Computed values

With DFT (r2SCAN), we obtain for Y<sub>3</sub>Ni<sub>6</sub>Ga<sub>2</sub>(211) surface (Im-3m) (terminated by a half layer of Ga, with Y beneath) a surface energy per unit area of 1.72 J/m².
Calculations on Ba<sub>2</sub>HfTe<sub>2</sub>S<sub>2</sub>(001) surface (I4/mmm) (Te-terminated, with Ba beneath, from the bulk band edges) with r2SCAN+rVV10 yield a conduction band minimum below the vacuum level of 4.44 eV.
With r2SCAN+rVV10, we obtain for an isolated Si solute atom in CaAuBi (F-43m) (remark: it replaces Bi) an E<sub>sol</sub> at the solubility limit of 0.43 eV and a volume change of the host lattice of -13.8 Å³ per solute atom.
With DFT (r2SCAN), we obtain for a Si-on-N antisite defect next to a Ti atom occupying a Si lattice site in β-silicon nitride a metastable acceptor level (0/−) above E<sub>v</sub> of 3.29 eV and a metastable double acceptor level (−/2−) above E<sub>v</sub> of 3.54 eV.
With r2SCAN+rVV10, we obtain for BiSbBr<sub>6</sub> (C2) an E<sub>vac</sub> − E<sub>CBM</sub> (monolayer) of 4.10 eV, an out-of-plane distance between a layer's outermost nuclei of 3.30 Å, a relaxation strain of the exfoliated layer of 0.2 %, a bulk layer spacing d of 6.40 Å and a nearest atom-pair distance across the interlayer gap of 3.87 Å.
With hybrid DFT (HSE06), we obtain for a Ti atom occupying a Nb lattice site in Sr<sub>2</sub>NbN<sub>3</sub> (C2/c) a triple donor level (3+/2+) above E<sub>v</sub> of 0.50 eV and a triple donor level (3+/2+) below E<sub>c</sub> of 2.86 eV.
With r2SCAN with HSE06 band edges, we obtain for a F atom occupying a S lattice site in CuZn<sub>2</sub>AlS<sub>4</sub> (I-42m) a transition level (+/−) above E<sub>v</sub> of 2.08 eV and a transition level (+/−) below E<sub>c</sub> of 1.00 eV.
Calculations on a dilute Bi solute in MnP-type NiSi (Pnma) with DFT (r2SCAN) (remark: it replaces Si; with a chemical potential of -0.31 eV for the replaced atom) yield a solution energy relative to the elemental solute of 2.61 eV.
Calculations on AgFeV<sub>2</sub>O<sub>7</sub>(100) surface (P-1) (O-terminated, with O and AgFe beneath, from the bulk band edges) with r2SCAN+U yield an ionization potential (IP) of 6.93 eV.
Calculations on a Zr atom occupying a Tm lattice site in CsTmZnTe<sub>3</sub> (Cmcm) (under the most favorable growth conditions for the defect) with r2SCAN+rVV10 with HSE06 band edges yield a formation energy ΔE<sub>f</sub> with the Fermi level at the center of the bandgap of 0.29 eV.
Calculations on a Nd atom occupying a K lattice site in scheelite-type potassium periodate (in equilibrium with the competing phases the host would decompose into) with r2SCAN with HSE06 band edges (remark: further charges may be stable) yield a formation energy at the VBM for charge state +2 of -3.95 eV.
With DFT (r2SCAN), we obtain for a (001)-oriented surface of ruarsite (RuAsS) (P2<sub>1</sub>/c) (As-terminated, with S beneath) a WF of 5.02 eV.